First-principles data

Calculations on Y2ScZrBi4 in P2/m with r2SCAN+rVV10 yield a mean Bader effective charge Q_B of Y of 1.66 e, a mean Bader effective charge Q_B of Sc of 1.54 e, a mean Bader effective charge Q_B of Zr of 1.51 e and a mean Bader effective charge Q_B of Bi of -1.59 e.
Calculations on CuAl3 in Pnma with r2SCAN meta-GGA yield a mean Bader effective charge Q_B of Cu of -3.07 e and a mean Bader effective charge Q_B of Al of 1.02 e.
Calculations on La₅Si₂As₂ in Cmce with r2SCAN+rVV10 yield a mean Bader effective charge Q_B of La of 1.34 e, a mean Bader effective charge Q_B of Si of -1.61 e and a mean Bader effective charge Q_B of As of -1.74 e.
Calculations on CsBaAcCl₆ (cesium barium actinium chloride) in P3̄1c with r2SCAN+rVV10 yield a mean Bader effective charge Q_B of Cs of 0.89 e, a mean Bader effective charge Q_B of Ba of 1.62 e, a mean Bader effective charge Q_B of Ac of 2.26 e and a mean Bader effective charge Q_B of Cl of -0.80 e.
Calculations on Ca₂RhPt₃Sb₄ (calcium rhodium platinum antimonide) in P4̄m2 with r2SCAN meta-GGA yield a mean Bader effective charge Q_B of Ca of 1.48 e, a mean Bader effective charge Q_B of Rh of -0.64 e, a mean Bader effective charge Q_B of Pt of -1.16 e and a mean Bader effective charge Q_B of Sb of 0.29 e.
With r2SCAN+U, we obtain for ZnVO3 in Pnma a mean Bader effective charge Q_B of Zn of 1.38 e, a mean Bader effective charge Q_B of V of 2.23 e and a mean Bader effective charge Q_B of O of -1.20 e.
Calculations on C₁₂H₁₃NO₃ in P2₁ with r2SCAN+rVV10 yield a mean Bader effective charge Q_B of C of 0.34 e, a mean Bader effective charge Q_B of H of 0.06 e, a mean Bader effective charge Q_B of O of -1.19 e and a mean Bader effective charge Q_B of N of -1.27 e.
With r2SCAN meta-GGA, we obtain for SrY₂TiN₄ (strontium yttrium titanium nitride) in Cmcm a mean Bader effective charge Q_B of Sr of 1.50 e, a mean Bader effective charge Q_B of Y of 1.99 e, a mean Bader effective charge Q_B of Ti of 1.88 e and a mean Bader effective charge Q_B of N of -1.84 e.
With r2SCAN meta-GGA, we obtain for Sc2S3 in Pnma a mean Bader effective charge Q_B of Sc of 1.88 e and a mean Bader effective charge Q_B of S of -1.25 e.
Calculations on BaMn₂PN in Cmcm with r2SCAN meta-GGA yield a mean Bader effective charge Q_B of Ba of 1.33 e, a mean Bader effective charge Q_B of Mn of 0.97 e, a mean Bader effective charge Q_B of P of -1.63 e and a mean Bader effective charge Q_B of N of -1.63 e.
Calculations on TlSmMo2O8 in Pbcn with r2SCAN meta-GGA yield a mean Bader effective charge Q_B of Tl of 0.88 e, a mean Bader effective charge Q_B of Sm of 2.31 e, a mean Bader effective charge Q_B of Mo of 2.74 e and a mean Bader effective charge Q_B of O of -1.08 e.
Calculations on Ca₃ThPu₂N₆ (calcium thorium plutonium nitride) in C2/m with r2SCAN meta-GGA yield a mean Bader effective charge Q_B of Ca of 1.46 e, a mean Bader effective charge Q_B of Th of 2.31 e, a mean Bader effective charge Q_B of Pu of 2.00 e and a mean Bader effective charge Q_B of N of -1.78 e.
Calculations on Au2Zn3Sn2 in P63/mmc with r2SCAN meta-GGA yield a mean Bader effective charge Q_B of Au of -1.04 e, a mean Bader effective charge Q_B of Zn of 0.35 e and a mean Bader effective charge Q_B of Sn of 0.52 e.
Calculations on Cs₂NaAu₃F₁₂ (cesium sodium gold fluoride) in R3̄ with r2SCAN meta-GGA yield a mean Bader effective charge Q_B of Cs of 0.95 e, a mean Bader effective charge Q_B of Na of 0.91 e, a mean Bader effective charge Q_B of Au of 1.54 e and a mean Bader effective charge Q_B of F of -0.62 e.
Calculations on C₁₃H₁₄CoN₂O₈S₂ in P1̄ with r2SCAN+rVV10 yield a mean Bader effective charge Q_B of N of -1.34 e, a mean Bader effective charge Q_B of H of 0.26 e, a mean Bader effective charge Q_B of Co of 1.44 e, a mean Bader effective charge Q_B of C of 0.13 e, a mean Bader effective charge Q_B of O of -1.37 e and a mean Bader effective charge Q_B of S of 3.42 e.
Calculations on Mn2HfSe6 in C2/m with r2SCAN+rVV10 yield a mean Bader effective charge Q_B of Mn of 1.15 e, a mean Bader effective charge Q_B of Hf of 2.06 e and a mean Bader effective charge Q_B of Se of -0.73 e.
With r2SCAN+rVV10, we obtain for Rb₂TlAg₂Br₇ (rubidium thallium silver bromide) in I4/mmm a mean Bader effective charge Q_B of Rb of 0.86 e, a mean Bader effective charge Q_B of Tl of 0.76 e, a mean Bader effective charge Q_B of Ag of 0.64 e and a mean Bader effective charge Q_B of Br of -0.54 e.
Calculations on Ta₁₂O₂₉ (tantalum oxide) in C2/m with r2SCAN meta-GGA yield a mean Bader effective charge Q_B of Ta of 2.96 e and a mean Bader effective charge Q_B of O of -1.22 e.
Calculations on CsGaAl₂Cl₈ (cesium gallium aluminum chloride) in R3̄ with r2SCAN+rVV10 yield a mean Bader effective charge Q_B of Cs of 0.89 e, a mean Bader effective charge Q_B of Ga of 0.80 e, a mean Bader effective charge Q_B of Al of 2.46 e and a mean Bader effective charge Q_B of Cl of -0.82 e.
With r2SCAN+rVV10, we obtain for EuGa₂Se₂S₂ in Cccm a mean Bader effective charge Q_B of Eu of 1.52 e, a mean Bader effective charge Q_B of Ga of 1.19 e, a mean Bader effective charge Q_B of Se of -0.91 e and a mean Bader effective charge Q_B of S of -1.04 e.
Calculations on MgTaIr2 in Pmmm with r2SCAN meta-GGA yield a mean Bader effective charge Q_B of Mg of 1.61 e, a mean Bader effective charge Q_B of Ta of 1.59 e and a mean Bader effective charge Q_B of Ir of -1.60 e.
Calculations on Cs₂LiCmCl₆ in Fm3̄m with r2SCAN+rVV10 yield a mean Bader effective charge Q_B of Cs of 0.88 e, a mean Bader effective charge Q_B of Li of 0.92 e, a ⟨q_Bader⟩(Cm) of 2.03 e and a mean Bader effective charge Q_B of Cl of -0.78 e.
With r2SCAN+U, we obtain for BaSmFe₂O₅ (barium samarium iron oxide) in P4/mmm a mean Bader effective charge Q_B of Ba of 1.57 e, a mean Bader effective charge Q_B of Sm of 2.18 e, a mean Bader effective charge Q_B of Fe of 1.59 e and a mean Bader effective charge Q_B of O of -1.38 e.
With r2SCAN meta-GGA, we obtain for elemental manganese (Mn) in P4₁32 a mean Bader effective charge Q_B of Mn of 0.00 e.